{"formula": "clean TiN(100)", "case": "reaction [C5H7O2]* + Mo(NMe2)4 → NMe2* + [C5H7O2]Mo(NMe2)3* (Mo(NMe2)4 = tetrakis(dimethylamido)molybdenum) at a full inhibitor layer of acetylacetone (enol) (bound by Hacac → C5H7O2* + ½ H2; 3.4 per nm²), 1.78 nm² slab cell, gas phase at 10 Pa", "xc": "transition-state theory on rev-vdW-DF2//r2SCAN+rVV10", "remark": "not checked against measurements; a structure isn't fully relaxed; from a constrained structure, not a true saddle; its electronic state is in doubt; with estimated vibrations", "log10(k/s⁻¹) from the adsorbed state at 250 °C": -34.7}
{"formula": "a-In–Ga–Zn–O with cation ratio In:Ga:Zn = 4:2:3", "case": "In atom (bonded to 5 O; 3.87 Å from the defect) at an O vacancy holding one H (charge +1; as H on metal; the missing O was bonded to 2 In and 2 Zn; nearest metals Zn at 1.8 Å, Zn at 1.9 Å, In at 2.0 Å, In at 2.6 Å and In at 3.7 Å)", "xc": "LAK on r2SCAN geometries", "remark": "such values missed their lab check, which had only other elements; a learned potential made the glass", "QCC C_Q for In-115 [MHz]": 217}
{"formula": "isolated neutral Mn–Ge diatomic system", "case": "lowest electronic state obtained, classical binary collision, repulsive part of the potential only, manganese on germanium at rest, incident energy in the lab frame", "xc": "scalar-relativistic r2SCAN", "remark": "not checked against measurements", "elastic stopping cross section at 176 eV [eV Å²]": 314, "elastic stopping cross section at 527 eV [eV Å²]": 579, "elastic stopping cross section at 1756 eV [eV Å²]": 990, "elastic stopping cross section at 5269 eV [eV Å²]": 1520}
{"formula": "NH3 adsorbed on Mo/N-terminated β-Mo2N(001)", "xc": "detailed balance with unit sticking on r2SCAN+rVV10//rev-vdW-DF2", "remark": "the same calculation in rev-vdW-DF2 missed its lab check on binding energies; the program warned about an electronic state", "log10 k_des (s⁻¹) at 200 °C": 1.9, "log10 k_des (s⁻¹) at 300 °C": 4.2, "log10 k_des (s⁻¹) at 400 °C": 5.7}
{"formula": "amorphous InGaZnO4", "case": "O atom (bonded to 2 In and 2 Ga; 2.66 Å from the defect) at interstitial H (charge -1; as H on metal; nearest metals Ga at 1.8 Å, In at 2.0 Å, Ga at 2.9 Å, In at 2.9 Å and In at 3.0 Å)", "xc": "r2SCAN", "remark": "not checked against measurements; a learned potential made the glass; usually not the lowest form at this charge; without the cell's charged background, about 0.2 eV higher per unit of positive charge; with the core hole its sign may differ", "ΔE_B(O 1s, initial state) with respect to the pristine-film O average [eV]": 0.01, "O 1s BE shift (initial state only, same atom, defective minus pristine) [eV]": 0.03}
{"formula": "wurtzite GaN with Lu on 8.33% of the cation sites", "case": "(0001) film at +1% biaxial strain, one quasi-random Ga44Lu4N48 cell", "xc": "PBEsol", "remark": "not checked against measurements", "kt2 (electromechanical coupling) [%]": 4.0}
{"formula": "the gas-phase ion-pair formation e⁻ + ZnH(NEtMe) → Zn(NEtMe)⁺ + H⁻ + e⁻", "xc": "CCSD(T)//ωB97X-D3(BJ)", "remark": "not checked against measurements", "E_th (thermochemical, 0 K) [eV]": 10.10}
{"formula": "isolated Ru adatom on a pseudomorphic Pd monolayer on Cu(100)", "xc": "r2SCAN+rVV10", "remark": "not checked against measurements; the adatom is metastable, as it's lower once it enters or rearranges the surface; the adatom is partly embedded, or the surface buckles under it; probably depends on the cell's size; the added element's arrangement is assumed", "lowest-barrier direction's hop activation energy [eV]": 0.536, "exchange-mechanism migration barrier of the adatom at the surface [eV]": 0.742}